Simulation summary

Crystal & Case & Theory & Remark & E_rel of the parent crystal (reference: bulk monoclinic P21/c) [meV per cation] \\
\hline
slab model of the tetragonal Hf0.5Zr0.5O2 (112) surface (P42/nmc, free-standing, 8 cation layers) & indices for lattice parameters 3.6, 3.6 and 5.2 Å, cation planes alternately Hf and Zr, 1×2 slab, pristine surfaces & one-shot HSE06 on r²SCAN+rVV10 orbitals and geometries & not checked against measurements & 125.9 \\
unsupported 6-cation-layer ZrO2 (001) slab cleaved from the centrosymmetric orthorhombic Pbcn phase & indexed in a 5.0 × 5.6 × 5.2 Å basis, double-sided H2O adsorption, 2 per side per 28 Å² cell & r²SCAN+rVV10 & not checked against measurements & 142.5 \\
freestanding (001)-oriented HfO2 thin film 2 cation layers thick, cut from the ferroelectric orthorhombic Pca2_1 phase & polar axis ∥ c, 2 (O → 2 F)/26 Å² on each face, +/− faces defined by as-cut P & one-shot HSE06 on r²SCAN+rVV10 orbitals and geometries & not checked against measurements & 71.9 \\